First-principles data

Q: What does rev-vdW-DF2 give for the band of the Si-O stretch of O bonded to Hf and Si (mixed with the Hf-O stretch of O bonded to Hf and Si; one mode per cell) at the reacting site after the step O-HfCl(OH)2* + H2O → O-Hf(OH)3* + HCl (earlier: HfCl4 binds at O-H and loses Cl as HCl, then H2O replaces the grafted group's Cl with OH, releasing HCl (twice)) on α-cristobalite SiO2(101) with a single-silanol density of 4.9 nm⁻² (cell area 1.6 nm²) (remark: not checked against measurements; the product may have lower forms)?
A: The IR intensity per cell with the field normal to the surface is 340 km/mol.